Compound & Space group & Method & Remark & Result \\
\hline
alpha-Na2S2 & P-62m & HSE06+SOC & - & ratio of electrical conductivity to relaxation time at 900 K without doping 0.00010 ×10¹⁸ per Ω m s \\
As1 Bi1 Se3 & R3m & HSE06+SOC & - & conductivity-to-relaxation-time ratio (undoped, a direction, 300 K) 0.00019 ×10¹⁸ per Ω m s; conductivity-to-relaxation-time ratio (undoped, a direction, 600 K) 0.058 ×10¹⁸ per Ω m s; conductivity-to-relaxation-time ratio (undoped, a direction, 900 K) 0.52 ×10¹⁸ per Ω m s; σ$_c$/τ (undoped, 300 K) 8.6e-05 ×10¹⁸ per Ω m s; σ$_c$/τ (undoped, 600 K) 0.021 ×10¹⁸ per Ω m s; σ$_c$/τ (undoped, 900 K) 0.18 ×10¹⁸ per Ω m s \\
1T-TiS$_2$ & - & HSE06+SOC & - & conductivity-to-relaxation-time ratio (undoped, a direction, 300 K) 7.7e-05 ×10¹⁸ per Ω m s; conductivity-to-relaxation-time ratio (undoped, a direction, 600 K) 0.059 ×10¹⁸ per Ω m s; conductivity-to-relaxation-time ratio (undoped, a direction, 900 K) 0.71 ×10¹⁸ per Ω m s; σ$_c$/τ (undoped, 300 K) 1.1e-05 ×10¹⁸ per Ω m s; σ$_c$/τ (undoped, 600 K) 0.011 ×10¹⁸ per Ω m s; σ$_c$/τ (undoped, 900 K) 0.17 ×10¹⁸ per Ω m s \\
stephanite (Ag$_5$SbS$_4$) & - & r2SCAN+SOC & The undoped crystal's own electrons and holes change the coefficient by 10 μV/K or more up to 10¹⁸ per cm³ at 900 K, and the second set's often at heavier doping and lower temperature too. Those values hang on the gap, and on giving electrons and holes the same relaxation time. r2SCAN usually makes a gap too narrow. HSE06 gives these bands a gap of 1.54 eV & ratio of electrical conductivity to relaxation time at 600 K without doping 0.00040 ×10¹⁸ per Ω m s; ratio of electrical conductivity to relaxation time at 900 K without doping 0.018 ×10¹⁸ per Ω m s \\